Calculated properties

Formula, Case, Theory, Remark, Electronic reaction energy ΔEr [eV], "Gibbs reaction energy at 200 °C, all gases at 1 bar each [eV]", "Gibbs reaction energy at 300 °C, all gases at 1 bar each [eV]", "Gibbs reaction energy at 400 °C, all gases at 1 bar each [eV]"
reaction Rh(acac)(cod)(g) + 63/2 O3(g) → Rh(s) + 11 CO2(g) + 2 CO(g) + 63/2 O2(g) + 19/2 H2O(g), "acac: acetylacetonate, cod: 1,5-cyclooctadiene", RPBE//rev-vdW-DF2, "this method missed its lab check, putting depositions too far uphill", -109.01, -123.95, -127.13, -130.24
reaction MoH2Cp2(g) + 4 H2(g) → Mo(s) + 5 C2H4(g), -, optB88-vdW//rev-vdW-DF2, "this method missed its lab check, putting depositions too far uphill", -0.20, -0.41, -0.59, -0.74
reaction RuOF4(g) + 2 HCHO(g) → Ru(s) + CO2(g) + CO(g) + 4 HF(g), -, r2SCAN+rVV10//rev-vdW-DF2, "this method missed its lab check, putting depositions too far uphill", -4.70, -6.57, -6.96, -7.34
reaction 1/2 [RuF5]2(g) + 9/8 Si2H6(g) → RuSi(s) + 5/4 SiF4(g) + 27/8 H2(g), -, r2SCAN+rVV10//rev-vdW-DF2, "this method missed its lab check, putting depositions too far uphill", -11.52, -13.11, -13.42, -13.72
reaction MoF6(g) + 7/2 SiH3N(CH3)2(g) → MoSi2(s) + 3/2 SiF4(g) + 7/2 CH3NCH2(g) + 7 H2(g), -, rev-vdW-DF2, "this method missed its lab check, putting depositions too far uphill", -2.90, -7.93, -8.81, -9.70
reaction Ti(CH3)2Cp2(g) + 7/2 [AlI3]2(g) + 17/2 H2(g) → Al3Ti(s) + 2 AlCp(g) + 2 Al(CH3)I2(g) + 17 HI(g), -, RPBE//rev-vdW-DF2, "this method missed its lab check, putting depositions too far uphill", 18.05, 11.16, 9.89, 8.64
reaction TaCp(CO)4(g) + 3/2 [AlI3]2(g) + 5 H2(g) → Al3Ta(s) + CpH(g) + 4 CO(g) + 9 HI(g), -, optB88-vdW//rev-vdW-DF2, "this method missed its lab check, putting depositions too far uphill", 13.13, 8.06, 7.11, 6.17
overall reaction IrF6(g) + (3/2) CH3OH(g) = Ir(s) + (3/2) CO(g) + 6 HF(g), -, optB88-vdW//rev-vdW-DF2, "this method missed its lab check, putting depositions too far uphill", -3.37, -7.01, -7.71, -8.41
reaction W((CH3)3CN)2(N(CH3)2)2(g) + H2(g) → W(s) + 2 CH3C(CH2)CH3(g) + 2 CH3NCH2(g) + 2 NH3(g), -, r2SCAN+rVV10//rev-vdW-DF2, "this method missed its lab check, putting depositions too far uphill", 2.78, -0.56, -1.22, -1.87
reaction 4 Ru(acac)3(g) + 26 Al(CH3)2Cl(g) + 12 H2(g) → Ru4Al13(s) + 13 Al(CH3)Cl2(g) + 6 CH3CCC(CH3)O(g) + 6 CH3CHO(g) + 6 CH3CCH(g) + 39 CH3(g) + 12 H2O(g), acac: acetylacetonate, optB88-vdW//rev-vdW-DF2, "this method missed its lab check, putting depositions too far uphill", 85.63, 52.62, 46.38, 40.22
the reaction Ti(CH3)Cl3(g) + 7/4 Si2H6(g) → TiSi2(s) + 3/2 SiCl2(g) + 19/4 H2(g) + CH4(g), -, optB88-vdW//rev-vdW-DF2, "this method missed its lab check, putting depositions too far uphill", 0.88, -1.55, -2.01, -2.48
reaction [RuF5]2(g) + 11/2 SiH3N(CH3)2(g) → Ru2Si3(s) + 5/2 SiF4(g) + 11/2 CH3NCH2(g) + 11 H2(g), -, RPBE//rev-vdW-DF2, "this method missed its lab check, putting depositions too far uphill", -15.11, -23.54, -25.02, -26.52
reaction 28 TiAl(s) + Al(C2H5)3(g) → 29/2 TiAl2(s) + 15/2 TiH2(s) + 6 TiC(s), -, r2SCAN+rVV10//rev-vdW-DF2, "this method missed its lab check, putting depositions too far uphill", -18.50, -17.09, -16.57, -16.07
reaction 3 Mo(CO)6(g) + 2 SiH2Cl2(g) → Mo3Si(s) + SiCl4(g) + 18 CO(g) + 2 H2(g), -, rev-vdW-DF2, "this method missed its lab check, putting depositions too far uphill", 13.82, 2.19, -0.01, -2.18
reaction 15 Ni2Si(s) + Ni(iPr-dad)2(g) → Ni31Si12(s) + Si3N4(s) + 8 C(s) + 8 CH4(g), "iPr-dad: 1,4-diisopropyl-1,4-diazabutadiene", RPBE//rev-vdW-DF2, "this method missed its lab check, putting depositions too far uphill", -8.78, -13.59, -14.44, -15.28
reaction 9/2 [Cu(Me-amd)]2(g) + 9 [Al(CH3)2Cl]2(g) → Cu9Al4(s) + 9 Al(Me-amd)Cl2(g) + 5 Al(CH3)3(g) + 21 CH3(g), "Me-amd: N,N'-dimethylacetamidinate", r2SCAN+rVV10//rev-vdW-DF2, "this method missed its lab check, putting depositions too far uphill", 24.39, 5.54, 2.09, -1.31